otherwise H-covered Si(001)-2×1, calculated in a cell of four dimers, reaction Cl* + H* → HCl(g) (recombinative desorption) at neighbouring atoms of two dimers in one row (Si-Cl and Si-H), 1.18 nm² cell by r2SCAN+rVV10 -> zero-point correction to ΔE_rxn, to the separated products -0.08 eV